First-principles data

* Nb7Mn4Pd2 intermetallic in C2/m: DFT (r2SCAN) shear modulus 83 GPa, Young's modulus 212 GPa
* Al3OF7 in Pmn21: DFT (r2SCAN) shear modulus 87 GPa, Young's modulus 214 GPa
* MgMn2Ga intermetallic in I4/mmm: DFT (r2SCAN) shear modulus 41 GPa, Young's modulus 104 GPa
* CrNiSi in Cmcm: DFT (r2SCAN) shear modulus 115 GPa, Young's modulus 282 GPa
* Zr3Ti3Cr6Ge5Si in P-62m: DFT (r2SCAN) shear modulus 93 GPa, Young's modulus 223 GPa
* calcium manganese beryllium phosphide CaMnBeP2 in P3m1: DFT (r2SCAN) shear modulus 48 GPa, Young's modulus 118 GPa
* PdAuIn2 intermetallic in Cmcm: r²SCAN+rVV10 shear modulus 21 GPa, Young's modulus 59 GPa
* YMnC2 in Amm2: DFT (r2SCAN) shear modulus 99 GPa, Young's modulus 241 GPa
* CoAs in Pnma: DFT (r2SCAN) shear modulus 86 GPa, Young's modulus 219 GPa
* Tc2Al intermetallic in I4/mmm: DFT (r2SCAN) shear modulus 133 GPa, Young's modulus 338 GPa
* calcium titanium oxide Ca3TiO4 in R-3m: r²SCAN+U shear modulus 83 GPa, Young's modulus 204 GPa
* manganese molybdenum nitride MnMoN in P4/nmm: DFT (r2SCAN) shear modulus 93 GPa, Young's modulus 242 GPa
* BiSb in C2/m: r²SCAN+D4 shear modulus 12 GPa, Young's modulus 30 GPa
* hexagonal NiSe: r²SCAN+rVV10 shear modulus 44 GPa, Young's modulus 115 GPa
* titanium manganese germanide Ti2Mn3Ge in P6_3/mmc: DFT (r2SCAN) shear modulus 92 GPa, Young's modulus 210 GPa
* MnV2O4F2 in P4_2/mnm: r²SCAN+U shear modulus 79 GPa, Young's modulus 206 GPa